Computed values

Compound  Space group  System  Method  Remark  Result
ferroelectric orthorhombic HfO<sub>2</sub>  -  Ta<sub>Hf</sub>–N<sub>O</sub>, charge +1, spin 1/2, on the O site with 3 Hf at a mean 2.10 Å, about C1 symmetry, nucleus: O with 1 Ta at 2.07 Å and 2 Hf at 2.08 to 2.18 Å, 2.63 Å from the atom with the most spin  HSE06  the electron may be partly the host's own  ¹⁷O A<sub>iso</sub> -7.43 MHz; anisotropic ¹⁷O hyperfine coupling constant b (A∥ = a + 2b) -6.19 MHz; ¹⁷O quadrupole coupling constant 2.06 MHz; asymmetry parameter η 0.81; atomic spin population (Voronoi partitioning) 0.034 electrons; integrated s spin density inside the atomic PAW sphere 0.001 electrons
sapphire (Al<sub>2</sub>O<sub>3</sub>)  -  Os<sub>Al</sub>, charge -2, spin 1/2, about C1 symmetry, nucleus: O with 3 Al at 1.74 to 1.89 Å and 1 Os at 2.39 Å, 2.39 Å from the atom with the most spin  HSE06  this charge is never the stable one  ¹⁷O A<sub>iso</sub> -148 MHz; anisotropic ¹⁷O hyperfine coupling constant b (A∥ = a + 2b) -21.0 MHz; ¹⁷O quadrupole coupling constant 2.14 MHz; asymmetry parameter η 0.46; atomic spin population (Voronoi partitioning) 0.144 electrons; integrated s spin density inside the atomic PAW sphere 0.016 electrons
monoclinic ZrO<sub>2</sub>  P2<sub>1</sub>/c  S<sub>O</sub>, charge +3, spin 1/2, on the O site with 3 Zr at a mean 2.09 Å, about C1 symmetry, nucleus: O with 4 Zr at 2.12 to 2.31 Å, 2.89 Å from the atom with the most spin  DD-PBE0 on HSE06 geometries  this charge is never the stable one  ¹⁷O A<sub>iso</sub> -5.58 MHz; anisotropic ¹⁷O hyperfine coupling constant b (A∥ = a + 2b) -3.82 MHz; ¹⁷O quadrupole coupling constant -0.68 MHz; atomic spin population (Voronoi partitioning) 0.025 electrons